Calculated properties

Compound, Symmetry, Case, Method, Remark, Heat of formation [eV/atom]
TiGeTe6, No. 12, -, HSE06+D3(BJ), doubtful: it includes the strain energy of another functional's geometry, -0.33
Al2BaPo4, No. 97, -, BEEF-vdW, -, -0.65
Al4CoSc2Ge2, No. 139, -, DFT (r2SCAN), -, -0.64
LaInZnTe2Se, Pm, -, hybrid DFT (HSE06), -, -1.06
Y8Si3Ge5O28, No. 1, -, hybrid DFT (HSE06), -, -2.97
AgMnBr3, C2/m, -, r2SCAN+rVV10, doubtful: it includes the strain energy of another functional's geometry, -1.06
Sn2Sc6O, No. 164, -, DFT (LDA), doubtful: it includes the strain energy of another functional's geometry, -1.24
As2Sb2TeSe2, No. 6, -, PET-MAD-S 1.6 (machine-learned potential), doubtful: it includes the strain energy of another functional's geometry, -0.06
ordered Ta0.75Nb0.25Pd2, No. 71, -, PET-OMAD-S (machine-learned potential), -, -0.46
Al6CuLa2Si4, No. 166, -, hybrid DFT (HSE06), doubtful: it includes the strain energy of another functional's geometry, -0.40
ordered Mg0.8Zn0.2Y, No. 123, -, hybrid DFT (HSE06), doubtful: it includes the strain energy of another functional's geometry, -0.19
Sr3CaRu2O9, P21/c, -, DFT (r2SCAN), not the ground state, -2.35
Zr6Al2P, P-62m, -, LAK, doubtful: it includes the strain energy of another functional's geometry, -0.67
In6Co4Ca, No. 121, -, SevenNet-l3i5 (machine-learned potential), -, -0.10
V2MgO5, No. 63, -, DFT (r2SCAN), -, -2.73
RhLaGeO, No. 129, -, DFT (PBEsol), -, -1.95
HgCd3S2Te2, No. 156, -, DFT (r2SCAN), -, -0.53
InCuPd2, No. 139, -, DFT (PBEsol), -, -0.42
GaTi5Sb2, No. 140, -, DFT (r2SCAN), -, -0.63
Al2Ga4BiScN8, No. 6, -, WC, doubtful: it includes the strain energy of another functional's geometry, -0.60
Ga2NiY, No. 63, -, r2SCAN+rVV10, -, -0.72
InSn2SbSe5, No. 36, -, rVV10, -, -0.40
Pb4SnTe5, I4/mmm, -, DFT (LDA), doubtful: it includes the strain energy of another functional's geometry, -0.32
Zn3AuPd2, No. 123, -, hybrid DFT (HSE06), -, -0.56
InAt3, C2/m, "sheet, 1 layer", r2SCAN+SOC, doubtful: it includes the strain energy of another functional's geometry, -0.36
VNi2Si3, P-4m2, -, DFT (LDA), doubtful: it includes the strain energy of another functional's geometry, -0.41
TiHfSr2O6, No. 87, -, DFT (r2SCAN), -, -3.61
Nb5C2, C2/c, -, vdW-DF-cx, doubtful: it includes the strain energy of another functional's geometry, -0.40
La3GeS2, No. 164, -, PET-OMat-S (machine-learned potential), -, -1.72
V2PdS2Se4, No. 12, "2D form, 1L nanosheet", r2SCAN+rVV10, -, -0.62
MnSnSe4, C2/m, -, DFT (r2SCAN), doubtful: it includes the strain energy of another functional's geometry, -0.51
CoWGe, No. 189, -, r2SCAN+rVV10, doubtful: it includes the strain energy of another functional's geometry, 0.10